First-principles data

Calculations on Al-site Be in alpha-Al2O3 [R-3c] (charge 0, spin 1/2, about C1 symmetry, nucleus: O with 4 Al at 1.87 to 2.03 Å, 2.46 Å from the atom with the most spin) with DFT-HSE06 yield a ¹⁷O A-tensor eigenvalue of smallest magnitude of 2.73 MHz, a principal component of A(¹⁷O) with the second-largest magnitude of 2.84 MHz, a ¹⁷O principal hyperfine coupling constant (largest in magnitude) of -65.7 MHz and a core-polarisation term of the isotropic ¹⁷O HFCC of 18.9 MHz.
Calculations on a surface Cu atom (bonded to 9 Cu, and to N of the adsorbate; 0.2 Å above the adsorbate-free surface's top heavy atom; one of 3 alike) beside reacted Sn(NMe2)4 (split into C6H18N3Sn (on Cu) and C2H6N (on Cu)) on pristine copper (111) substrate (surface concentration Γ = 0.67 nm⁻²) with r2SCAN+rVV10 (remark: other products may be lower) yield a lower end of the Cu–Cu bond-length range of 2.52 Å, a longest Cu–Cu bond of 2.62 Å and a Cu–N(ads) bond length of 2.02 Å.
With rev-vdW-DF2, we obtain for the surface reaction HCOOH* → COOH* + H* over Ru(0001) at a chd coverage of 1.9 per nm² (1.59 nm² cell, chd: 1,3-cyclohexadiene) a d_TS(C-H), breaking bond of 1.35 Å, a ν‡ (magnitude of the imaginary frequency, fixed slab) of 270 1/cm, a net charge on the adsorbate at the saddle point (Bader partitioning) of -0.61 e and a ZPE(TS) − ZPE(reactant state) of -0.12 eV.
With r2SCAN with half a core hole, we obtain for an O atom (neighbours Ga at 1.85 Å (which has 4 O), In at 2.10 Å (5 O), In at 2.18 Å (6 O); 3.98 Å from the defect) at an O vacancy (charge +2; the missing O was bonded to 3 Ga; nearest metals Ga at 2.0 Å, Ga at 2.2 Å, Ga at 2.3 Å, Ga at 3.2 Å and In at 3.5 Å) in amorphous indium-gallium oxide (1:1 In:Ga) (remark: such values missed their lab check; a learned potential made the glass) a ΔE_onset (O K-edge XAS, relative to the same atom without the defect) of 0.30 eV and an O K-edge XAS centroid shift vs. the same atom in the defect-free structure of -0.05 eV.
With r2SCAN+rVV10, we obtain for the band of the N-C stretch of CH2 bonded to two Mo and N (mixed with the N-C stretch of CH3 bonded to N; one mode per cell) at the reacting site after the step NMe2* → MeN=CH2* + H* (earlier: NMe2 is adsorbed alone) on bare Mo(110) (1.1 nm² cell) (remark: not checked against measurements; the product may have lower forms) a surface-normal component of the infrared intensity per cell of 2.7 km/mol.
With RPBE//rev-vdW-DF2, we obtain for CH3CHNCH3 adsorbed on Al/Cu-terminated η2-CuAl(001) (axes b < c < a) (remark: the same calculation in rev-vdW-DF2 missed its lab check) an adsorption energy E_ads (negative = bound) of -0.78 eV and a formation energy E_f with respect to gaseous CH4, NH3 and H2 of 3.02 eV.
Calculations on the reaction CH2CC(O)O* + O* → CHCC(O)O* + OH* on the Ir(100) surface with harmonic transition-state theory on optB88-vdW//rev-vdW-DF2 (remark: the same calculation in rev-vdW-DF2 missed its lab check on barriers) yield a log10 of the forward rate constant in s⁻¹ at 200 °C, per site at unit coverages of 1.4, a log10 of the forward rate constant in s⁻¹ at 300 °C, per site at unit coverages of 3.2, a log10 of the forward rate constant in s⁻¹ at 400 °C, per site at unit coverages of 4.6 and a log10 of the reverse rate constant in s⁻¹ at 300 °C, per site at unit coverages of 1.8.
With r2SCAN+rVV10//rev-vdW-DF2, we obtain for Al(CH3CH(CH2)CH3)3 adsorbed on Al-terminated RuAl(100) precovered with 13.6 O per nm² (1.61 nm² surface supercell) (remark: the same calculation in rev-vdW-DF2 missed its lab check on clean surfaces; the surface itself rearranges; the layer rearranges into a lower form than its reference; an adsorbed state may be short-lived; the search may have missed a lower arrangement of the layer; may include a further rebuilding of the surface) an adsorption energy E_ads (negative = bound) of -1.77 eV.
With RPBE ΔSCF on r2SCAN+rVV10 geometries, we obtain for a surface Co atom (bonded to 9 Co, and to In of the adsorbate; level with the adsorbate-free surface's top heavy atom; one of 2 alike) beside the adsorbed product of the step InMe3 → InMe2* + Me* on pristine cobalt (0001) substrate (surface concentration Γ = 1.19 nm⁻²) (remark: its lab check passed, but had no case like this; its calibration, in a metal, may not carry over; the product may have lower forms; about the mean of a spin-split line) a BE(Co 2p3/2) relative to the Fermi edge with single-line experimental calibration of 778.18 eV.
With r2SCAN+rVV10, we obtain for the etch step (*O)3SiF + HF(g) + H2O(g) → (*O)2SiF2 + *OH + H2O(g) (HF breaking the Si-O back bond, with H2O as the proton's relay; biaxially strained by +2%) on low-cristobalite SiO2(101) carrying 4.9 single silanol (≡Si–OH) sites per nm² (1.70 nm² supercell) a slab HOMO energy vs. vacuum after reaction, with any gas-phase product removed of -8.04 eV, a lowest unoccupied energy level of the slab relative to vacuum after the reaction step and removal of any gaseous product of -1.48 eV and a change in outward dipole moment per cell after the reaction step and removal of any gaseous product, relative to the surface before the step of 0.07 e Å.
Calculations on an interstitial N2 molecule in amorphous In-Ga oxide (In:Ga = 1:5) (at a site beside a void where it rests at charge 0 as an N2 molecule, with N bonded to no metal, and N bonded to no metal, Fermi level at the conduction band minimum, against N2 gas) with DFT-r2SCAN (remark: a learned potential made the glass; not checked against measurements; without dispersion; one site in one model; includes a lasting rearrangement of the glass) yield a formation energy in charge state 0 of 0.48 eV.
Calculations on Ta-site vanadium in tantalum nitride TaN [P-62m] (lowest-energy inequivalent site) with RPBE on r2SCAN geometries (remark: not checked against measurements; may not be converged with the cell's size) yield a dissolution energy of V with elemental bulk V and Ta as reference states of 0.34 eV.
With transition-state theory on HSE06-D3(BJ)//r2SCAN+rVV10 with a ωB97M-V cluster correction, we obtain for the reaction O-H* + ZnEt2 → O-ZnEt* + C2H6 (first ligand exchange) on 4H-SiC(0001), with one OH on each top Si atom (0.98 nm² surface cell) (remark: r2SCAN+rVV10 missed its lab check on barriers; on the hexagonally stacked one of this polytype's two terraces) a log10 of the first-order rate constant in s⁻¹ for barrier crossing from the adsorbed state at 100 °C of 4.9, a log10 of the first-order rate constant in s⁻¹ for barrier crossing from the adsorbed state at 200 °C of 6.4, a log10 of the first-order rate constant in s⁻¹ for barrier crossing from the adsorbed state at 300 °C of 7.4 and a log10 of the first-order rate constant in s⁻¹ for barrier crossing from the adsorbed state at 400 °C of 8.1.
Calculations on the B-Ca pair (B_Al–Ca_Al) in wurtzite AlN [P6_3mc] (most stable geometry for each charge state) with DFT-r2SCAN (remark: not checked against measurements) yield a P_min (q = -1, E_F at VBM), lowest principal value of the elastic dipole tensor P_ij (P > 0 for expansion) of -4.3 eV, an elastic dipole tensor, middle principal component, q = -1, E_F at VBM, positive if the defect expands the lattice of 8.4 eV and a largest principal value of the elastic dipole tensor in charge state -1 with the Fermi level at the VBM (positive for lattice expansion) of 23.3 eV.
Calculations on an O atom (bonded to 2 In, 1 Ga and 1 Zn; 3.22 Å from the defect) at an O vacancy holding two H (charge +2; as one H on metal and a hydroxyl; the missing O was bonded to 4 In; nearest metals In at 2.1 Å, In at 2.3 Å, In at 2.3 Å, In at 2.6 Å and Ga at 3.5 Å) in amorphous InGaZnO_x (In/Ga/Zn molar ratio 3/1/2) with DFT-r2SCAN (remark: not checked against measurements; a learned potential made the glass; without the cell's charged background, about 0.2 eV higher per unit of positive charge; with the core hole its sign may differ) yield an initial-state contribution to the O 1s binding energy shift from the average over O atoms in the defect-free film of 0.60 eV and an initial-state contribution to the O 1s binding energy shift, referenced to the same atom with no defect present of 0.24 eV.
Calculations on interstitial Ir in beta-Si3N4 (charge 0, spin 1/2, about C1 symmetry, nucleus: N with 3 Si at 1.74 to 1.79 Å and 1 Ir at 2.43 Å, 2.43 Å from the atom with the most spin) with DFT-HSE06 yield a ¹⁴N isotropic hyperfine coupling constant of 29.0 MHz, a ¹⁴N anisotropic hyperfine constant b (A∥ = a + 2b) of 6.62 MHz, a ¹⁴N NQCC of -1.37 MHz, a nuclear quadrupole coupling asymmetry η of 0.37, a Voronoi atomic spin population ρ of 0.123 electrons and an integrated s spin density inside the atomic PAW sphere of 0.011 electrons.
With PBEsol ΔSCF on r2SCAN+rVV10 geometries, we obtain for a Si atom (in C4H12NSi; bonded to N and 2 C, and to 3 Ta of the surface) of reacted SiMe2(NMe2)2 (split into C4H12NSi (on Ta), C2H5N (on Ta) and H (on Ta)) on bare Ta(110) (coverage 0.81 per nm²) (remark: not checked against measurements; other products may be lower) a core-level Si 2p3/2 binding-energy shift (relative to Si bonded to 2 N and 2 C in gaseous SiMe2(NMe2)2, after adding the adsorbate-free surface's work function) of -0.77 eV.
Calculations on the gas-phase abstraction Mo((CH3)3CN)2(N(CH3)2)2 + OH → Mo((CH3)3CN)2(CH3NCH2)(N(CH3)2) + H2O with PW6B95-D3(BJ)//ωB97X-D3(BJ) (remark: the same calculation in ωB97M-V missed its lab check on transition metals' reaction enthalpies) yield an enthalpy change of the reaction at 298 K of -126.9 kJ/mol.
With DFT-HSE06, we obtain for the In-Nb pair (In_Sn–Nb_Sn) in rutile SnO2 (charge +1, spin 1/2, about Cs symmetry, nucleus: Sn with 6 O at 1.99 to 2.16 Å, 2.16 Å from the atom with the most spin) (remark: the isotropic part lacks core polarization) a Fermi contact term of the ¹¹⁹Sn hyperfine interaction of 113 MHz and a ¹¹⁹Sn dipolar hyperfine coupling T (A∥ = a_iso + 2T) of 4.51 MHz.
Calculations on heavily Mo-doped In2O3 (Ia-3) with 3.12% substitution on the In sublattice (9.5×10²⁰ cm⁻³) (periodic supercell, dopant charge state q = 0, site next to 6 O, undoped r2SCAN cell parameters, site point group -3, SOC not included) with LAK on r2SCAN geometries (remark: not checked against measurements; another form is close in energy, and other methods may prefer it; one dopant per cell can't show mixed charge states; dopant states pin the Fermi level, so the carrier count is an estimate) yield a no. of mobile electrons per dopant atom of 0.12.
Calculations on the precursor complex in the gas-phase ligand metathesis of WH(CH3)5 with AlH3 giving WH2(CH3)4 and AlH2(CH3) (spin-zero state) with ωB97X-D3(BJ) yield a r_Al–C (bond formed during the reaction) of 2.85 Å and a MBO of the Al–C bond that forms in the reaction of 0.09.
Calculations on Ti-site Re in rutile TiO2 [P4_2/mnm] (charge 0, spin 3/2, about D2h symmetry, nucleus: Ti with 6 O at 1.93 to 1.99 Å, 3.58 Å from the atom with the most spin, mean of 4 alike) with r2SCAN on HSE06 geometries (remark: hardly checked against measurements for such a metal; much of the isotropic part may be the PAW potential's error; the orbital term is left out, and may be large; in a test radical the isotropic part was over 25% off the all-electron value) yield an isotropic hyperfine parameter a for ⁴⁷Ti of -0.40 MHz.
With r2SCAN + harmonic transition-state theory, we obtain for a regular O atom near the interface of SiO2 on Si0.5Ge0.5(001) strained to Si (0.5 Å into the amorphous SiO2 from interface 2, total charge +1, reaction: H in a bond of the channel → H on the interface's O) (remark: one path at one site in one model; more than one step, with one saddle converged; only H's modes are counted; no tunnelling; not checked against measurements) a factor by which the forward reaction is faster with hydrogen than with deuterium at 125 °C of 2.4, a factor by which the forward reaction is faster with hydrogen than with deuterium at 400 °C of 1.8, a reverse-rate isotope ratio, H over D, at T = 125 °C of 5.1 and a reverse-rate isotope ratio, H over D, at T = 400 °C of 2.6.
With DFT (LDA), we obtain for polar orthorhombic Hf0.5Zr0.5O2 whose cation sites are 6.25% La and 6.25% Gd, with 3.12% of the O sites vacant to compensate (at zero stress, single quasirandom Hf14Zr14La2Gd2O62 supercell without domain walls, tensor axes: 1 long axis, 3 along P (P = 0 in fluorite)) (remark: not checked against measurements) a d33 of -2.8 pm/V, a d31 of 1.5 pm/V, a d32 of -2.3 pm/V, a d15 of 3.4 pm/V, a d24 of 11.5 pm/V and a clamped-film piezoelectric coefficient d33,f along c of -3.06 pm/V.
Calculations on gaseous VCl3(OSiMe3) (name: trichloro(trimethylsiloxo)vanadium) with ωB97M-V//ωB97X-D3(BJ) (remark: not checked against measurements) yield an adiabatic ionization energy of 8.50 eV, an EA_v of 2.86 eV and an EA_adiab of 3.61 eV.
Calculations on a Ga vacancy with added H near the interface of Al2O3 on GaN(0001) (0.8 Å deep in GaN, interface 1, Ga-face (0001) GaN/Al2O3) with DFT-HSE06 (remark: one site in one model) yield a net spin magnetic moment in charge state +1 of 1 μB, a H–N bond length, the shortest bond of the H atom, in charge state +1 of 1.045 Å, a partial charge of the hydrogen atom from intrinsic atomic orbitals, charge state +1 of 0.29 e and a max. Hirshfeld spin per atom (N, q = +1) of 0.68 μB.
Calculations on HF adsorbed on Si-terminated tetragonal MoSi2(112) precovered with 16.9 F per nm² (1.24 nm² cell) with rev-vdW-DF2 (remark: the surface itself rearranges; the layer has a lower arrangement that the search missed; may include a further rebuilding of the surface) yield a net charge of the adsorbed species by Bader analysis of 0.00 e, a ΔΦ (after minus before adsorption) of 0.02 eV and a highest harmonic vibrational frequency of the adsorbate of 3827 1/cm.
Calculations on solid Bi2(Et)4Te (molecular crystal, space group P43212, 4 formula units per primitive cell) with PBE0-D4//rev-vdW-DF2 (remark: the same calculation in rev-vdW-DF2 missed its lab check on differences between like compounds; melting and decomposition are ignored; this method overstates metal-organics' vapor pressures, on average over tenfold; a very soft mode may overstate the entropy and pressure) yield a log₁₀(P_sat/Pa) at 25 °C of -4.9, a log₁₀(P_sat/Pa) at 100 °C of -0.2, a log₁₀(P_sat/Pa) at 150 °C of 1.9, a log₁₀(P_sat/Pa) at 200 °C of 3.6 and a sublimation temperature at 1 Torr vapor pressure of 428 K.
Calculations on an ordered monolayer of the carboxylic acid C7H6O2 (R-COOH → RCOO* + H*, R = phenyl, H* on a surface anion) on bare rutile GeO2(110) (2.8 molecules per nm², 1 per cell) with rev-vdW-DF2 (remark: this kind of calculation missed its lab check; sensitive to the slab's thickness; such changes were mostly too negative) yield a ΔWF upon coating (vacuum-level offset, band bending not included) of -3.04 eV.
Calculations on an oxygen vacancy near the a-Al2O3/β-Ga2O3(-201) interface (0.7 Å into the a-Al2O3 from interface 2) with HISS (remark: one site in one model; a metastable level in HSE06; the same calculation in HSE06 missed its lab check) yield a (+1/0) defect level above E_V of β-Ga2O3 of 4.46 eV.
Calculations on the beryllium selenide BeSe [F-43m] ((111)[1-10] shear loading, all other σ_ij = 0) with HSE06 on r2SCAN geometries (remark: the same calculation in r2SCAN missed its lab check) yield a theoretical strength in shear τ_th (estimated at the strain of the r²SCAN stress peak) of 10.6 GPa.
Calculations on interstitial O near the a-Al2O3/a-SiO2 interface (2.6 Å into the amorphous Al2O3 from interface 1, bonded to 1 Al + 1 Si at charge +1, bonded to 1 Al + 1 Si at charge -2, Fermi level at the VBM of amorphous Al2O3, against O2 molecules) with DFT-HSE06 (remark: one site in one model; includes a wider rearrangement of the stack; the defect moves or rebonds away from this site; not converged with the cell's size; its depth differs with its charge; not checked against measurements) yield a defect formation energy in charge state -1 of 2.52 eV.